First-principles data

HSE06 run on RbInP2Se6 (No. 149) finished: formation energy from the elements = -0.5 eV atom⁻¹
r²SCAN+rVV10 run on BaAc2Te2Se (No. 71) finished: formation energy from the elements = -2.0 eV atom⁻¹
r²SCAN+rVV10 run on Na2ZnSiSe4 (No. 7) finished: formation energy from the elements = -0.9 eV atom⁻¹
r²SCAN+rVV10 run on SrI2 (Pnma) finished: formation energy from the elements = -1.9 eV atom⁻¹; vs experimental value: SrI2 (Pbca): formation enthalpy -567 kJ/mol, or -1.96 eV/atom (298 K)
HSE06 run on LiCdO (R-3m) finished: formation energy from the elements = -1.1 eV atom⁻¹
r2SCAN run on Tb2HgTl3 (Cmmm) finished: formation energy from the elements = -0.4 eV atom⁻¹
HSE06 run on KAuS (Cmcm) finished: formation energy from the elements = -0.8 eV atom⁻¹
r²SCAN+rVV10 run on SiOSe (No. 14) finished: formation energy from the elements = -1.7 eV atom⁻¹
r2SCAN run on RbIrS2 (No. 166) finished: formation energy from the elements = -0.8 eV atom⁻¹
r²SCAN+rVV10 run on ZrP2O6F2 (No. 164) finished: formation energy from the elements = -3.0 eV atom⁻¹
r2SCAN run on LiPSe2 (Pc) finished: formation energy from the elements = -0.6 eV atom⁻¹
r²SCAN+rVV10 run on KZnP (No. 187) finished: formation energy from the elements = -0.6 eV atom⁻¹
r2SCAN run on SrPtSi (No. 198) finished: formation energy from the elements = -1.1 eV atom⁻¹
r2SCAN run on Y5Pt3 (No. 62) finished: formation energy from the elements = -1.0 eV atom⁻¹
r²SCAN+rVV10 run on NdSbTe (No. 129) finished: formation energy from the elements = -1.4 eV atom⁻¹
PBEsol run on LiLuRh2 (No. 225) finished: formation energy from the elements = -0.5 eV atom⁻¹
PBEsol run on AcNi (P63/mmc) finished: formation energy from the elements = -0.2 eV atom⁻¹
PBEsol run on RhBe2 (No. 227) finished: formation energy from the elements = -0.5 eV atom⁻¹
r2SCAN run on NaZn(OH)3 (No. 106) finished: formation energy from the elements = -1.4 eV atom⁻¹
PBE run on Rh3Pd3AsTe2 (No. 189) finished: formation energy from the elements = -0.3 eV atom⁻¹
r2SCAN run on ScTiN2 (No. 194) finished: formation energy from the elements = -2.0 eV atom⁻¹
r²SCAN+rVV10 run on PdSn (No. 62) finished: formation energy from the elements = -0.5 eV atom⁻¹
r²SCAN+rVV10 run on TlICl (No. 166) finished: formation energy from the elements = -0.7 eV atom⁻¹
r²SCAN+rVV10 run on TlLaSe2 (No. 194) finished: formation energy from the elements = -1.6 eV atom⁻¹
r²SCAN+rVV10 run on SrTa2Cl12 (I-42d) finished: formation energy from the elements = -1.9 eV atom⁻¹
r2SCAN run on AlGeSe (No. 166) finished: formation energy from the elements = -0.6 eV atom⁻¹
r2SCAN run on Li5MgAlSn (No. 160) finished: formation energy from the elements = -0.3 eV atom⁻¹
HSE06 run on Ta3Rh3ZnSb2 (No. 44) finished: formation energy from the elements = -0.6 eV atom⁻¹
r²SCAN+rVV10 run on MgIn2S4 (No. 164) finished: formation energy from the elements = -1.0 eV atom⁻¹
r2SCAN run on CuBe (No. 198) finished: formation energy from the elements = 0.0 eV atom⁻¹
r²SCAN+rVV10 run on NaInSBr2 (No. 15) finished: formation energy from the elements = -1.2 eV atom⁻¹
r2SCAN run on LiF (No. 194) finished: formation energy from the elements = -3.1 eV atom⁻¹; vs experimental value: LiF (Fm-3m): formation enthalpy -616 kJ/mol (298 K)